DFT results

PBEsol ΔSCF on r2SCAN+rVV10 geometries gives a Si atom (in C8H11O2Si; bonded to 2 O and C, and to O of the surface) of the adsorbed product of the step O-H* + SiPh(OMe)3 → O-SiPh(OMe)2* + MeOH on OH-terminated α-cristobalite SiO2(101) bearing 4.9 single Si–OH groups per square nanometer (at a coverage of 0.61/nm²) (remark: its lab check passed, but had no case like this; the product may have lower forms) an EB(Si 2p3/2) (adsorbate-free surface E_vac = 0, calibrated to one experimental line) of 107.73 eV and a ΔBE(Si 2p3/2) vs. the substrate peak of -0.67 eV.
r2SCAN ΔSCF on r2SCAN+rVV10 geometries predicts that a surface Si atom (bonded to 2 F and 2 Si; 1.5 Å below the adsorbate-free surface's top heavy atom) beside reacted GaMe3 (split into C2H6Ga (on Si) and CH3 (on Si)) on Si(100)-(2×1), with one F on each dimer atom (coverage 0.85 per nm²) (remark: its lab check passed, but had no case like this; other products may be lower) has an EB(Si 2p3/2) (adsorbate-free surface E_vac = 0, calibrated to one experimental line) of 108.09 eV, a ΔBE(Si 2p3/2) vs. the substrate peak of 2.54 eV, a Si 2p3/2 CLS in the initial-state approximation, relative to the substrate peak of 1.73 eV and a final-state contribution to the Si 2p3/2 core-level shift relative to the substrate peak of 0.81 eV.